Task: estimate the PBEsol result for rhombohedral Cu₂AgMn (No. 166) (under an applied pressure of 5 GPa).
Answer: magnetic moment 0.0 μ_B/atom

Q: What does r2SCAN give for hexagonal TiHf₃C₂S₂ (No. 187)?
A: The V/N is 14 Å³ per atom.

Task: estimate the rev-vdW-DF2 result for monoclinic TiIn₂Te₃ (No. 11).
Answer: V/N 29 Å³ per atom

Task: estimate the r²SCANh result for orthorhombic PbSiOSe₂ (No. 19).
Answer: theoretical E_gap 2.4 eV

Task: estimate the TASK result for orthorhombic SnCl₃Br (No. 31) (under an applied pressure of 1 GPa).
Answer: electron effective mass 1.45 m_0

Task: estimate the revTPSS result for tetragonal SiTe₃ (No. 123).
Answer: ΔH_f 0.2 eV per atom

Q: What does PBEsol give for Ge3Si6C (R3m) (+1% biaxial strain in the (0001) plane)?
A: The theoretical E_gap is 0.0 eV.

Task: estimate the BLYP result for monoclinic BiSn₄Ca₂Sb₃ (No. 6) (under an applied pressure of 2 GPa).
Answer: theoretical E_gap 0.0 eV

Q: What does PET-OMat-S (machine-learned potential) give for orthorhombic PtV₅Nb₃ (No. 44) (remark: without LO-TO splitting)?
A: The highest optical phonon frequency at Γ is 283 cm⁻¹.

Q: What does LDA give for YSi2 (C2/m)?
A: The theoretical E_gap is 0.0 eV.
In experiments on YSi2 (phase not stated), the band gap is 0 eV (metallic, no gap).

Q: What does r2SCAN give for rhombohedral Al₂Zn₃O₆ (No. 160)?
A: The single-crystal elastic constant C13 is 119.2 GPa, the single-crystal elastic constant C33 is 343.0 GPa, the single-crystal elastic constant C44 is 50.86 GPa, the Hill-averaged Poisson ratio is 0.359, the longitudinal sound speed in the polycrystalline material is 7.239 km/s and the shear sound speed (polycrystalline) is 3.398 km/s.

Q: What does PET-MAD-S 1.6 (machine-learned potential) give for orthorhombic BiSbO₄ (bismuth antimonate) (No. 65)?
A: The shear modulus (VRH average) is 56.04 GPa, the E_VRH is 149.5 GPa, the highest phonon frequency at q = 0 for the cell used in the calculation is 695.8 cm⁻¹, the Hill-averaged Poisson ratio is 0.334, the longitudinal sound speed in the polycrystalline material is 5.425 km/s and the shear sound speed (polycrystalline) is 2.710 km/s.

Task: estimate the r²SCAN+SOC result for tetragonal Mo₅AlTiTa (No. 107).
Answer: ΔH_f -0.1 eV per atom

Task: estimate the BEEF-vdW result for monoclinic Pt₂TiSe₄Te₂ (No. 8).
Answer: V/N 25 Å³ per atom

Q: What does PBEsol give for orthorhombic InIr₂B (No. 63) (remark: doubtful: the average over energy may be far from the value at the Fermi level itself, and can even change the other way)?
A: The DOS near E_F (about ±0.2 eV) is 0.312 states/eV per atom.

Task: estimate the r2SCAN result for orthorhombic CdZr₂N (No. 63).
Answer: theoretical E_gap 0.0 eV